PET-MAD (a learned potential) predicts that H migration in charge state +1 along the Si⁰–Si²⁺–O path at the Si(001)/SiO2 interface (model A, entry 20, Si–Si bond length 2.36 Å, Si–O–Si bond angle 139°) has a reaction energy ΔE for the diffusion step of -0.03 eV and a migration energy of 1.62 eV. HSE06 (our DFT code, on a learned potential's structure, mesh ang: 32) gives a (10-15) Ru GB with S solute in interstitial void 2 a per-defect segregation energy of -2.28 eV. HSE06 (our DFT code, free layers: 2, k points: 16, layers: 4) predicts that oxygen on Au(111) has an energy of adsorption of oxygen at 1/4 ML surface coverage of 0.44 eV and a Δφ(θ = 1/4 ML) of 0.67 eV. kinetic Monte Carlo on r2SCAN (VASP) gives the O adlayer formed by exposing a monolayer of Mo on W(110) to 150 langmuir of O2 at 400 K an atomic oxygen coverage Θ of 0.85 ML. CCSD(T) at the basis limit predicts that the insertion of SiHBr into H3Ge-OH has an insertion barrier height of -45.52 kJ mol⁻¹ and a Δ_rE of -277.03 kJ mol⁻¹. the mean of r2SCAN and BEEF-vdW predicts that oxygen on Pd(111) at +2% strain has an energy of adsorption of oxygen at 1/4 ML surface coverage of -1.49 eV, a differential O adsorption energy from 1/4 to 1/2 ML of -0.79 eV, an oxygen adsorption energy for the coverage step from 1/2 to 1 ML of 0.38 eV, a Δφ(θ = 1/4 ML) of 0.56 eV, a perpendicular O vibrational frequency at 1/4 ML of 429 cm-1 and an energy change ΔE for reversing the order of the top two layers beneath an oxygen adlayer of 0.00 eV per atom. HSE06 (VASP, unrelaxed, k points: 2) gives the Ga-doped a-Ti0.50(Si,Ge)0.50/Si0.5Ge0.5 contact (sample 4, dopant on Ge site 3 in plane 4, with 1 Ge and 3 Si neighbors) an energy of segregation from the bulk of -0.47 eV and an electron injection barrier shift of 0.679 eV. PET-MAD (a learned potential) gives Ru (10-15) GB structure 2 with O_i at site 2 a per-defect segregation energy of -1.69 eV and an excess volume of 0.409 Å. CCSD(T) at the basis limit predicts that the insertion of Si(NH2)(SiH3) into the H3Si–OH bond has a binding energy of the pre-reaction complex of 11.22 kJ mol⁻¹, an insertion barrier height of 13.20 kJ mol⁻¹ and a Δ_rE of -162.74 kJ mol⁻¹. DFT-r2SCAN gives Ga for Si in the film (site 10, with 5 Ti and 3 Si as neighbours) at a contact of amorphous Ti0.50Si0.50 on Si, wide sample 6 an excess volume introduced by the dopant of 0.843 Å^3, a residual energy following removal of the dopant impurity of 0.0012 eV and a magnitude of the volume change remaining once the dopant is removed of 0.32 Å^3. CCSD(T) (PySCF, basis: cc-pV(T+d)Z) predicts that the insertion of GaCl into the H3CH2Si–OH bond has a binding energy of the pre-reaction complex of 31.66 kJ mol⁻¹. LDA (CP2K, on a learned potential's structure) gives Ru (10-14) GB with O_i (site 1) + N_i (site 3) a resistance-area product of 0.724 fΩ m². HSE06+SOC predicts that C in a film-side void at the a-Ti0.50Si0.50/Si interface (sample 4, site 2, neighbors: 1 Ti) has an energy of segregation from the bulk of -1.07 eV and an electron injection barrier shift of 0.260 eV. r2SCAN (VASP, free layers: 2, k points: 12, layers: 4) predicts that atomic oxygen on a -2% strained Re(0001) surface has an energy of adsorption of oxygen at 1/4 ML surface coverage of -3.56 eV and a differential O adsorption energy from 1/4 to 1/2 ML of -3.44 eV. DFT-r2SCAN predicts that a (31-40) grain boundary in Ru with C substituted at the large-volume site has an excess volume of 0.672 Å and a resistance-area product of 1.024 fΩ m². the mean of r2SCAN and BEEF-vdW predicts that oxygen adsorbed on Ni(111) after dosing 100 L O2 at 250 K (remark: a bulk oxide is more stable) has an adsorption energy of the last O atoms added of -1.17 eV and an average adsorption energy E_ads per oxygen adatom of -1.99 eV. HSE06 (VASP, on a learned potential's structure, mesh: 2) predicts that the Li hop via O-Si⁴⁺-O (Si(001)/SiO2 interface, model B, around site 20, ∠Si-O-Si 149°/144°, strain ε = -1.5%) has a formation energy E_f relative to the atom in bulk crystalline Si of -0.87 eV. HSE06+SOC gives In for Ge in the film (site 6, with 3 Ti, 1 Ge and 2 Si as neighbours) at a contact of amorphous Ti0.33(Si,Ge)0.67 on Si0.5Ge0.5, sample 3 an energy of segregation from the bulk of -0.98 eV and an electron injection barrier shift of 0.031 eV. a tunnelling model on HSE06+SOC predicts that P_Si at the a-Ti0.50Si0.50/Si contact (sample 7, plane 1, site 3, neighbours: 4 Ti, 2 Si) has a log10(ρc [Ω·cm²]) of -9.07. r2SCAN (VASP, on a learned potential's structure, cutoff ev: 450, mesh ang: 32) predicts that the Ir Σ9(221) grain boundary with a vacancy at the loose site has a per-defect segregation energy of -1.30 eV and a GB energy of 1.50 J/m². r2SCAN (our DFT code, four layers) gives oxygen on two atomic layers of platinum supported on the (111) face of palladium (strain +4%) an oxygen adsorption energy for the coverage step from 1/2 to 1 ML of -0.1 eV. DFT-r2SCAN gives the W Σ11(332) grain boundary with F at interstitial site 1 an excess volume of 0.616 Å and a resistance-area product of 1.513 fΩ m². DFT-r2SCAN predicts that the C-doped Mo Σ17(334) grain boundary (interstitial site 1) has a per-defect segregation energy of -2.04 eV, a GB energy of 0.91 J/m², an excess volume of 0.351 Å and a resistance-area product of 0.853 fΩ m². r2SCAN (our DFT code, four layers) gives adsorbed oxygen on a single-layer Os skin on Au(111) (slab strained by -3%) an energy of adsorption of oxygen at 1/4 ML surface coverage of -3.68 eV.